Compound & Space group & Case & Theory & Result \\
\hline
Fr$_{2}$SnI$_{4}$ & I4/mmm & (100) surface plane, 9.2-Å-thick slab & HSE & mean distance to the nearest neighbour 3.343 Å; distance between the film's outermost nuclei 6.389 Å; shortest distance between two atoms 3.008 Å \\
Sc6Si2C & Fm-3m & (111) surface, 15.0 Å film & r²SCAN & mean distance to the nearest neighbour 2.374 Å; distance between the film's outermost nuclei 12.80 Å; shortest distance between two atoms 2.172 Å \\
RbGeVCl$_{6}$ & P312 & (11$\bar{2}$0) surface plane, 9.8-Å-thick slab & GGA-PBEsol & mean distance to the nearest neighbour 2.407 Å; distance between the film's outermost nuclei 9.699 Å; shortest distance between two atoms 2.196 Å \\
GeC & P$\bar{6}$m2 & (11$\bar{2}$0) surface plane, 4.8-Å-thick slab & r²SCAN & mean distance to the nearest neighbour 1.764 Å; distance between the film's outermost nuclei 3.205 Å; shortest distance between two atoms 1.335 Å \\
MgZn3Te4 & P3m1 & (11-20) surface, 8.7 Å film & HSE & mean distance to the nearest neighbour 2.627 Å; distance between the film's outermost nuclei 7.314 Å; shortest distance between two atoms 2.581 Å \\
LiBaInCl$_{6}$ & P312 & (11$\bar{2}$0) surface plane, 13.1-Å-thick slab & HSE & mean distance to the nearest neighbour 2.511 Å; distance between the film's outermost nuclei 11.98 Å; shortest distance between two atoms 2.266 Å \\
MnCoGe & P63/mmc & (10-10) surface, 10.4 Å film & GGA-PBEsol & mean distance to the nearest neighbour 2.376 Å; distance between the film's outermost nuclei 9.357 Å; shortest distance between two atoms 2.270 Å \\
YPdAuIn & F$\bar{4}$3m & (110) surface plane, 9.6-Å-thick slab & r²SCAN & mean distance to the nearest neighbour 2.865 Å; distance between the film's outermost nuclei 7.428 Å; shortest distance between two atoms 2.781 Å \\
Fe$_{2}$AlSi & P4/mmm & (110) surface plane, 3.9-Å-thick slab & r²SCAN & mean distance to the nearest neighbour 2.438 Å; distance between the film's outermost nuclei 2.784 Å; shortest distance between two atoms 2.403 Å \\
Zr$_{4}$AuAg & P4/mmm & (110) surface plane, 9.2-Å-thick slab & r²SCAN & mean distance to the nearest neighbour 2.914 Å; distance between the film's outermost nuclei 6.869 Å; shortest distance between two atoms 2.890 Å \\
TiNb2N3 & P-6m2 & (11-20) surface, 4.4 Å film & r²SCAN & mean distance to the nearest neighbour 2.057 Å; distance between the film's outermost nuclei 2.778 Å; shortest distance between two atoms 1.969 Å \\
SrMgAg & - & slab model of the (100) surface, roughly 9 angstroms thick, using the ordered phase's crystallographic axes, outermost silver atoms replaced by cadmium & GGA-PBEsol & mean distance to the nearest neighbour 3.009 Å; height between the outermost atoms 6.783 Å; distance from a replaced site to the nearest atom of the rest of the film 2.904 Å \\
PdCuAsO & P4/nmm & (100) surface plane, 7.8-Å-thick slab & r²SCAN & mean distance to the nearest neighbour 2.135 Å; distance between the film's outermost nuclei 7.430 Å; shortest distance between two atoms 1.834 Å \\
Ti$_{2}$SnN & R3m & (11$\bar{2}$0) surface plane, 7.7-Å-thick slab & r²SCAN & mean distance to the nearest neighbour 2.220 Å; distance between the film's outermost nuclei 6.675 Å; shortest distance between two atoms 1.935 Å \\
Zr$_{2}$N & I4$_{1}$/amd & (110) surface plane, 7.9-Å-thick slab & r²SCAN & mean distance to the nearest neighbour 2.169 Å; distance between the film's outermost nuclei 6.392 Å; shortest distance between two atoms 2.082 Å \\
Zn2SiF8 & C2/m & (100) surface, 8.7 Å film & HSE & mean distance to the nearest neighbour 1.795 Å; distance between the film's outermost nuclei 6.948 Å; shortest distance between two atoms 1.599 Å \\
Ba$_{3}$Cu$_{2}$O$_{6}$ & I4/mmm & (101) surface plane, 7.7-Å-thick slab & GGA-PBEsol & mean distance to the nearest neighbour 2.108 Å; distance between the film's outermost nuclei 7.022 Å; shortest distance between two atoms 1.826 Å \\
YRuSi & P4/nmm & (100) surface plane, 6.2-Å-thick slab & r²SCAN & mean distance to the nearest neighbour 2.548 Å; distance between the film's outermost nuclei 4.366 Å; shortest distance between two atoms 2.397 Å \\
IrNi$_{4}$ & - & slab model of the (100) surface, roughly 8 Å in thickness, a {310} face of the cubic parent, outermost nickel substituted with platinum & GGA-PBEsol & mean distance to the nearest neighbour 2.471 Å; height between the outermost atoms 7.853 Å; distance from a replaced site to the nearest atom of the rest of the film 2.491 Å \\
Rb$_{2}$VF$_{2}$Cl$_{4}$ & C2/m & (110) surface plane, 11.2-Å-thick slab & HSE & mean distance to the nearest neighbour 2.327 Å; distance between the film's outermost nuclei 8.941 Å; shortest distance between two atoms 1.769 Å \\
VPtB & Cmcm & (001) surface, 7.3 Å film & r²SCAN & mean distance to the nearest neighbour 2.062 Å; distance between the film's outermost nuclei 5.859 Å; shortest distance between two atoms 1.739 Å \\
Ta$_{2}$Te$_{3}$ & P2$_{1}$/m & nanosheet, 1L & r2SCAN+D3(BJ) & mean distance to the nearest neighbour 2.766 Å; height between the outermost atoms 4.088 Å; lattice constant a 3.558 Å; lattice constant b 10.27 Å \\
NaMgSb & P4/nmm & (001) surface plane, 7.6-Å-thick slab & r²SCAN & mean distance to the nearest neighbour 3.068 Å; distance between the film's outermost nuclei 5.153 Å; shortest distance between two atoms 2.910 Å \\
Ta$_{3}$Mo & P2$_{1}$/m & (010) surface plane, 6.9-Å-thick slab & r²SCAN & mean distance to the nearest neighbour 2.712 Å; distance between the film's outermost nuclei 4.600 Å; shortest distance between two atoms 2.694 Å \\